Simulation summary

With DFT (PBEsol), we obtain for an isolated Cu adatom on two pseudomorphic Zn layers grown on Cu(111) (remark: not checked against measurements; the adatom is metastable, as it's lower once it enters or rearranges the surface; the added element's arrangement is assumed) a hopping diffusion barrier in the easiest direction of 0.039 eV.
With RPBE, we obtain for a single Mo adatom on Ru(0001) (remark: the same calculation in r2SCAN+rVV10 missed its lab check on barriers) a hopping diffusion barrier in the easiest direction of 0.557 eV.